crystal & system & functional & remark & result \\
\hline
an As dangling bond (backed by one Al, one Ga and one In) near the interface of Al2O3 on As-terminated In0.5Ga0.5As(001) & 1.0 Å into the In0.5Ga0.5As from interface 2, the lower As-terminated (001) face of In0.5Ga0.5As against Al2O3, total charge 0, reaction: As-H + H2O → As-OH + H2 & r2SCAN+rVV10 & one path at one site in one model; an end point may not be fully relaxed; more than one step, with one saddle converged; not checked against measurements & energy of the transition state relative to the neutral passivated site alone and H2O in the gas 0.72 eV \\
a Si dangling bond (backed by two Si and one O) near the interface of HfO2/SiO2 on Si(001) & 0.5 Å into the Si from interface 4, the lower (001) face of Si against SiO2, total charge 0, reaction: Si-H + H2O → Si-OH + H2 & HISS & one path at one site in one model; not checked against measurements & energy of the transition state relative to the neutral passivated site alone and H2O in the gas 1.30 eV \\
a Si dangling bond (backed by one Ge, one O and one Si) near the interface of HfO2/SiO2 on Si0.75Ge0.25(001) strained to Si & 0.6 Å into the Si0.75Ge0.25 from interface 1, the upper (001) face of Si0.75Ge0.25 against SiO2, total charge 0, reaction: Si-H + H2O → Si-OH + H2 & HISS & one path at one site in one model; not checked against measurements & energy of the transition state relative to the neutral passivated site alone and H2O in the gas 2.00 eV \\
SiO2 on Si0.75Ge0.25(001) pseudomorphic to Si & Si dangling bond (backed by two Si and one Ge, a centre of the Pb family) near the interface, 0.9 Å into the Si0.75Ge0.25 from interface 1, total charge 0, reaction: Si-H + H2O → Si-OH + H2 & RPBE & one path at one site in one model; an end point may not be fully relaxed; not checked against measurements & energy of the transition state relative to the neutral passivated site alone and H2O in the gas 1.93 eV; energy of the final state relative to the neutral passivated site alone and H2O in the gas 0.20 eV \\
Si DB backed by three Si atoms near the Si(001)/Al2O3 interface & 0.9 Å into the Si from interface 1, the upper (001) face of Si against Al2O3, total charge 0, reaction: Si-H + H2O → Si-OH + H2 & HISS & one path at one site in one model; a route with other bond changes is lower; an end point may not be fully relaxed; more than one step, with one saddle converged; not checked against measurements & energy of the transition state relative to the neutral passivated site alone and H2O in the gas 1.00 eV \\